Within DFT-HSE06, interstitial H near the interface of nitrided SiO2 on Si0.75Ge0.25(110) strained to Si (5.1 Å into the amorphous SiO2 from interface 2, bonded to 1 O at charge +1, bonded to 1 Si at charge -1) (remark: one site in one model; its depth differs with its charge; this method missed its lab check) is found to have a transition level above valence band of Si0.75Ge0.25 (+1/-1) of 0.51 eV, a transition level below conduction band of Si0.75Ge0.25 (+1/-1) of 0.38 eV, a transition level above valence band of amorphous SiO2 (+1/-1) of 4.35 eV and a transition level below conduction band of amorphous SiO2 (+1/-1) of 3.12 eV.